Computed values

Formula & Symmetry & Case & Functional & Result \\
\hline
PbGa2O5 & C2/c & wavelength: 355, thickness: 2000, diameter: 80, bias: 5, gap: HSE06, bands: semilocal & a photodiode's simulation (drift-diffusion, with HSE06's gap and AMSET on r2SCAN's bands) & photodetector bandwidth 6.63 GHz; photodiode quantum efficiency (QE) at 355 nm 100 %; efficiency-bandwidth product 6.63 GHz; photodiode saturation current density 835.7 A/cm² \\
SeTe$_2$ & C2 & wavelength: 940, thickness: 600, diameter: 5, bias: 1.2, gap: HSE06, bands: hse06 & a photodiode's simulation (drift-diffusion, with HSE06's gap and carriers and r2SCAN+rVV10's spectrum) & photodetector bandwidth 54.36 GHz; photodiode quantum efficiency (QE) at 940 nm 100 %; efficiency-bandwidth product 54.26 GHz; photodiode saturation current density 17940.3 A/cm² \\
CaBiO3 & R3 & wavelength: 430, thickness: 400, diameter: 20, bias: 0.8, gap: G0W0, bands: semilocal & a photodiode's simulation (drift-diffusion, with G0W0's gap and AMSET on r2SCAN's bands) & photodetector bandwidth 13.98 GHz; photodiode quantum efficiency (QE) at 430 nm 100 %; efficiency-bandwidth product 13.98 GHz; photodiode saturation current density 3240.8 A/cm² \\
In$_2$Lu$_4$O$_9$ & P$\bar{3}$c1 & wavelength: 213, thickness: 1200, diameter: 40, bias: 3, gap: HSE06, bands: semilocal & a photodiode's simulation (drift-diffusion, with HSE06's gap and AMSET on r2SCAN's bands) & photodetector bandwidth 15.15 GHz; photodiode quantum efficiency (QE) at 213 nm 100 %; efficiency-bandwidth product 15.15 GHz; photodiode saturation current density 2360.9 A/cm² \\
Bi$_{12}$O$_{20}$Pb sillenite & - & wavelength: 248, thickness: 2000, diameter: 50, bias: 3, gap: HSE06, bands: semilocal & a photodiode's simulation (drift-diffusion, with HSE06's gap and AMSET on r2SCAN's bands) & photodetector bandwidth 0.48 GHz; photodiode quantum efficiency (QE) at 248 nm 100 %; efficiency-bandwidth product 0.48 GHz; photodiode saturation current density 102.2 A/cm² \\
Th3SnO8 & Pca21 & wavelength: 248, thickness: 2000, diameter: 80, bias: 5, gap: HSE06, bands: semilocal & a photodiode's simulation (drift-diffusion, with HSE06's gap and AMSET on r2SCAN's bands) & photodetector bandwidth 3.58 GHz; photodiode quantum efficiency (QE) at 248 nm 100 %; efficiency-bandwidth product 3.58 GHz; photodiode saturation current density 606.7 A/cm² \\
BaGe$_2$O$_5$ & Cmce & - & a photodiode's simulation (drift-diffusion, with HSE06's gap and AMSET on r2SCAN's bands) & photodetector bandwidth 4.61 GHz; efficiency-bandwidth product 4.61 GHz; photodiode saturation current density 449.7 A/cm²; photodiode quantum efficiency (QE) at 193 nm 100 % \\
LaGaSnO5 & Pbam & wavelength: 193, thickness: 1200, diameter: 40, bias: 3, gap: HSE06, bands: semilocal & a photodiode's simulation (drift-diffusion, with HSE06's gap and AMSET on r2SCAN's bands) & photodetector bandwidth 13.41 GHz; photodiode quantum efficiency (QE) at 193 nm 100 %; efficiency-bandwidth product 13.41 GHz; photodiode saturation current density 1936.9 A/cm² \\